First-principles data

Q: What does PBEsol+DMFT give for tetragonal Ti4Si3GeTe4 (I-42m, tetragonal)?
A: The largest lasting magnetic moment of any d shell in the paramagnetic regime is 0.059 μB, the max. d-shell μ_inst is 1.621 μB and the quasiparticle mass enhancement is 1.116.

Q: What does DFT-PBEsol give for trigonal YHfNbO6 (P-31c, trigonal)?
A: The polycrystalline shear modulus in the Voigt-Reuss-Hill approximation is 73.63 GPa, the Hill-averaged Young's modulus is 191.1 GPa, the elastic tensor component C11 is 313.6 GPa, the elastic tensor component C12 is 150.4 GPa and the elastic tensor component C13 is 104.7 GPa.

Task: estimate the BEEF-vdW result for InB4PSb4 (I-4).
Answer: formation energy per atom 0.37 eV atom⁻¹

Q: What does SevenNet-l3i5 (machine-learned potential) give for In3AlSb2As2 (C2) (at 1.5 GPa)?
A: The average volume per atom is 30.3 Å³ per atom.

Q: What does WC give for orthorhombic AuNiAgIn (F222, orthorhombic)?
A: The calculated electronic band gap is 0.00 eV.

Task: estimate the r²SCAN+rVV10 result for Cu2CoIrS4 (Pm).
Answer: energy relative to the composition-weighted average of CuIrS2 and CuCoS2 in their P21/m forms 10.05 meV per atom

Q: What does PET-OMat-S (machine-learned potential) give for hexagonal TiPt6Si4 (P-6m2, hexagonal)?
A: The lowest zone-center optical phonon frequency (negative if imaginary) is 43.57 cm-1.

Q: What does vdW-DF2 give for tetradymite (Bi2Te2S) (R-3m)?
A: The lowest zone-center optical phonon frequency (negative if imaginary) is 30.35 cm-1.

Task: estimate the hybrid DFT (HSE06) result for tetragonal Na2GaAlO4 (I-4, tetragonal).
Answer: calculated electronic band gap 5.28 eV

Q: What does DFT-PBEsol give for monoclinic NaSr2AcTeSe3 (Pm, monoclinic)?
A: The incompressibility is 41 GPa.

Q: What does hybrid DFT (HSE06) give for monoclinic Cd4SSe3 (Cm, monoclinic)?
A: The average volume per atom is 28.1 Å³ per atom.

Task: estimate the hybrid DFT (HSE06) result for tetragonal Ta3Cu (P4/mmm, tetragonal).
Answer: density of electronic states g(E) within roughly 0.2 eV on either side of the Fermi level 0.661 states/eV per atom and average electron speed at the Fermi level 4.488 10⁵ m/s